First-principles data

amorphous HfO2 with 6.7×10¹⁴ OH/cm², reaction O-H* + HfCp(OMe)3 → O-Hf(C5H5)(OMe)2* + MeOH (HfCp(OMe)3 = (cyclopentadienyl)trimethoxohafnium) at a full inhibitor layer of butanethiol (bound by BuSH + OH* → C4H9S* + H2O; 3.3 per nm²), 1.19 nm² cell, gas at 10 Pa | transition-state theory on HSE06-D3(BJ)//r²SCAN+rVV10 (remark: not checked against measurements; a surface atom is drawn up, over an unknown barrier; an unconfirmed saddle; one patch of a glass that a learned potential made; with estimated vibrations) | base-10 logarithm of the unimolecular rate constant from the adsorbed state in s⁻¹ at 250 °C: -2.1
a-SiO2 in the dried state (surface concentration of free OH: 1.4/nm²) with Si sites that are strained and exposed, reaction O-[C3H9Si]* + HfCl4 → O-HfCl3* + [C3H9Si]Cl at a full inhibitor layer of (dimethylamino)trimethylsilane (bound by SiMe3(NMe2) → SiC3H9* + C2H6N*; 0.7 per nm²), 1.45 nm² cell, gas at 10 Pa | transition-state theory on ωB97M-V//r²SCAN+rVV10 (remark: not checked against measurements; one patch of a glass that a learned potential made; the slab has a lower form; with estimated vibrations) | base-10 logarithm of the unimolecular rate constant from the adsorbed state in s⁻¹ at 250 °C: -7.7
bare Cu(111), reaction Hf(NMe2)4 → C8H23HfN4* + H* (by C-H scission; Hf(NMe2)4 = tetrakis(dimethylamido)hafnium) at a full inhibitor layer of isopropanol (bound by iPrOH → C3H7O* + ½ H2; 3.4 per nm²), 1.48 nm² cell, gas at 10 Pa | transition-state theory on rev-vdW-DF2//r²SCAN+rVV10 (remark: not checked against measurements; with estimated vibrations) | base-10 logarithm of the unimolecular rate constant from the adsorbed state in s⁻¹ at 250 °C: -2.0
pristine TiN(100), reaction [C6H5N]H* + Y(MeCp)3 → [C6H5N]Y(MeCp)2* + MeCpH (Y(MeCp)3 = tris(methylcyclopentadienyl)yttrium) at a full inhibitor layer of aniline (bound by aniline → C6H6N* + ½ H2; 4.5 per nm²), 1.78 nm² cell, gas at 10 Pa | transition-state theory on optB88-vdW//r²SCAN+rVV10 (remark: not checked against measurements; from a constrained structure, not a true saddle; with estimated vibrations) | base-10 logarithm of the unimolecular rate constant from the adsorbed state in s⁻¹ at 250 °C: -39.2
W (110), bare, reaction [C4H12NSi]* + MoCp2H2 → H* + [C4H12NSi]MoH(C5H5)2* (MoCp2H2 = bis(cyclopentadienyl)dihydridomolybdenum) at a full inhibitor layer of bis(dimethylamino)dimethylsilane (bound by SiMe2(NMe2)2 → SiC4H12N* + C2H6N*; 1.3 per nm²), 1.48 nm² cell, gas at 10 Pa | transition-state theory on r²SCAN+rVV10 (remark: not checked against measurements; from a constrained structure, not a true saddle; with estimated vibrations) | base-10 logarithm of the unimolecular rate constant from the adsorbed state in s⁻¹ at 250 °C: -9.9
Ru (0001), bare, reaction [C4H10Si]* + Ru(tmm)(CO)3 → [C4H10Si]Ru(tmm)(CO)2* + CO (Ru(tmm)(CO)3 = tricarbonyl(trimethylenemethane)ruthenium) at a full inhibitor layer of butylsilane (bound by SiH3(nBu) → SiC4H10* + H2; 6.3 per nm²), less one molecule per cell,, 1.57 nm² cell, gas at 10 Pa | transition-state theory on rev-vdW-DF2//r²SCAN+rVV10 (remark: not checked against measurements; a structure isn't fully relaxed; from a constrained structure, not a true saddle; the reference layer relaxed to a lower form; with estimated vibrations) | base-10 logarithm of the unimolecular rate constant from the adsorbed state in s⁻¹ at 250 °C: -52.7
fluorine-functionalized amorphous Al2O3 at a coverage of 7.2 F/nm², reaction F* + Hf(MeCp)2Me(OMe) → Me* + Hf(MeCp)2F(OMe) (Hf(MeCp)2Me(OMe) = methoxo(methyl)bis(methylcyclopentadienyl)hafnium), 2.22 nm² cell, gas at 10 Pa | transition-state theory on ωB97M-V//r²SCAN+rVV10 (remark: r2SCAN+rVV10 missed its lab check on sticking probabilities; a lower path may exist; an unconfirmed saddle; one patch of a glass that a learned potential made; the slab has a lower form; with estimated vibrations) | base-10 logarithm of the unimolecular rate constant from the adsorbed state in s⁻¹ at 250 °C: -4.0